Simulation summary

TiAl3-type Ga3Ta
functional: GGA-PBEsol
density of states within about 0.2 eV of the Fermi level: 0.192 states/eV per atom

orthorhombic VWO4 in Cmmm, No. 65, -1% uniaxial strain along [010]
functional: PET-OMat-S (machine-learned potential)
remark: doubtful: it relaxed to a cell whose proportions differ from the given one's by over 8%
energy relative to the unstrained cell: 1.071 meV/atom
uniaxial stress, positive in tension: -3.011 GPa

rhombohedral V3Sb2 in R-3m, No. 166, +1% biaxial strain in the (0001) plane
functional: r²SCAN
volume: 18.1 Å³/atom

trigonal HgTe in P3221, No. 154, +0.5% biaxial strain in the (0001) plane
functional: HSE
computed smallest direct gap: 1.323 eV
measured: unstrained HgTe (F-43m): band gap 0.0 eV (300 K)

tetragonal RbN3 in P4/mmm, No. 123
functional: PET-OMAD-S (machine-learned potential)
shear modulus (Hill average): 4.84 GPa
Young's modulus (Hill average): 13.45 GPa
elastic constant C11: 29.80 GPa
elastic constant C12: 10.36 GPa
elastic constant C13: 12.00 GPa
elastic constant C33: 65.82 GPa

triclinic In4NPAs2 in P1, No. 1, P1 order with 50% unlike pairs
functional: AM05
formation energy: -0.08 eV/atom

rhombohedral InSc4Y2N7 in R3m, No. 160, +2% biaxial strain in the (11-20) plane
functional: GGA-PBE
remark: doubtful: the gap is so narrow that the bands may be inverted
mean electron effective mass: 0.31 m_e

orthorhombic LiSbTe2 in Imma, No. 74
functional: GGA-PBEsol
density: 5.834 g/cm³
mean distance to the nearest neighbour: 2.990 Å
lattice constant a: 8.510 Å
lattice constant b: 12.11 Å
lattice constant c: 8.484 Å

AlAg in C2/m, +1% biaxial strain in the (100) plane, other dimensions held
functional: PET-MAD-S 1.6 (machine-learned potential)
energy relative to the unstrained cell: 2.028 meV/atom
mean in-plane stress, positive in tension: 1.934 GPa

rhombohedral Zr2CN in R-3m, No. 166, +1% biaxial strain in the (0001) plane
functional: rev-vdW-DF2
density of states within about 0.2 eV of the Fermi level: 0.256 states/eV per atom
mean Fermi velocity: 8.030 10⁵ m/s

hexagonal MoSeTe in P-6m2, No. 187, +2% biaxial strain in the (0001) plane, other dimensions held
functional: DFT-LDA
energy relative to the unstrained cell: 10.97 meV/atom
mean in-plane stress, positive in tension: 3.785 GPa

hexagonal CsMgCl3 in P63/mmc, +0.75% uniaxial strain along [0001]
functional: GGA-PBE
hole mass (harmonic mean over directions): 2.364 m_e
energy relative to the unstrained cell: 0.179 meV/atom
uniaxial stress, positive in tension: 0.355 GPa

monoclinic RuCr3As4 in P2/m, No. 10
functional: PET-OMat-S (machine-learned potential)
lowest optical phonon at the zone centre (negative if imaginary): -115.0 cm⁻¹

trigonal ordered In0.125Ga0.875Te in P3m1, No. 156
functional: SevenNet-0+D3(BJ) (machine-learned potential)
formation energy: -0.31 eV/atom

monoclinic MnPO3 in C2/m, No. 12
functional: LDA+U
computed smallest direct gap: 3.441 eV

CdI2-type HfSe2, +1.5% biaxial strain in the (0001) plane
functional: PBE+D3(BJ)
lowest optical phonon at the zone centre (negative if imaginary): 99.08 cm⁻¹

monoclinic NiPt3Ge2Si2 in Pm, No. 6
functional: GGA-PBE
volume: 15.4 Å³/atom

orthorhombic SnO in Pmn21, No. 31
functional: PBEsol+D3(BJ)
remark: doubtful: it relaxed to a cell whose proportions differ from the given one's by over 8%
computed smallest direct gap: 1.428 eV
measured: SnO (P4/nmm): smallest direct gap 2.27 eV

orthorhombic SnZnAg6 in Pmm2, No. 25, -2.4% biaxial strain in the (100) plane
functional: GGA-PBEsol
density of states within about 0.2 eV of the Fermi level: 0.324 states/eV per atom
mean in-plane stress, positive in tension: -4.923 GPa

hexagonal MoVSe4 in P-6m2, No. 187
functional: DFT-LDA
density of states within about 0.2 eV of the Fermi level: 0.435 states/eV per atom
spin polarisation near the Fermi level: -17.31 %
largest spin moment on one atom: 0.549 μB

NbWMo2S8 in Cm, -1.2% uniaxial strain along [010]
functional: PBE+D3(BJ)
lattice constant a: 11.91 Å
lattice constant b: 3.160 Å
lattice constant c: 11.12 Å
density: 5.827 g/cm³
mean distance to the nearest neighbour: 2.404 Å
shortest distance from W to its first shell of neighbours: 2.397 Å

BN, sheet
functional: GGA-PBE
computed smallest direct gap: 4.684 eV

trigonal Mn2GdSb2 in P-3m1, No. 164
functional: r²SCAN
net magnetic moment: 3.17 μB/atom

cubic Rh3Mo in Pm-3m, No. 221
functional: r²SCAN
density of states within about 0.2 eV of the Fermi level: 0.894 states/eV per atom
mean Fermi velocity: 3.974 10⁵ m/s
shear modulus (Hill average): 160.1 GPa
Young's modulus (Hill average): 406.4 GPa
elastic constant C11: 459.3 GPa
elastic constant C12: 210.8 GPa

InCuF2Cl2 in P4mm
functional: PBE+D3(BJ)
volume: 17.0 Å³/atom

trigonal PtIr in P-3m1, No. 164
functional: GGA-PBEsol
volume: 14.6 Å³/atom

trigonal InB3Al2N6 in P3m1, No. 156
functional: DFT-LDA
volume: 8.7 Å³/atom

trigonal Sn3STe2 in P-3m1, No. 164
functional: PET-OMAD-S (machine-learned potential)
elastic constant C44: 44.64 GPa

hexagonal Mo2VC3 in P-6m2, No. 187
functional: SevenNet-l3i5 (machine-learned potential)
lowest optical phonon at the zone centre (negative if imaginary): 82.26 cm⁻¹

monoclinic PbSiCSn in Cm, No. 8
functional: GGA-PBEsol
mean distance to the nearest neighbour: 2.260 Å
shortest distance from C to its first shell of neighbours: 1.861 Å
longest distance from C to its first shell of neighbours: 1.892 Å

monoclinic In2AuNi in P2/m, No. 10, +1.5% biaxial strain in the (100) plane, other dimensions held
functional: GGA-PBE
remark: doubtful
energy relative to the unstrained cell: 5.357 meV/atom

ScAg2Cd in Fm-3m
functional: revTPSS
formation energy: -0.26 eV/atom